ZnLa<sub>4</sub>O<sub>4</sub>TeSe<sub>2</sub> (No. 119) was studied in r2SCAN, where its calculated band gap equals 2.1 eV. Within r²SCAN+rVV10, AgSnBr3 (R3c) is found to have a density of 4.98 g/cm³, an energy above competing phases of 39 meV/atom and a cohesive energy of 2.85 eV/atom. AlCo<sub>2</sub>Nd (No. 166) was studied in r2SCAN, where its formation energy equals -0.2 eV per atom. CsRbAg2PdTe3 (P21/m) was studied in r²SCAN+rVV10, where its bulk modulus equals 28 GPa.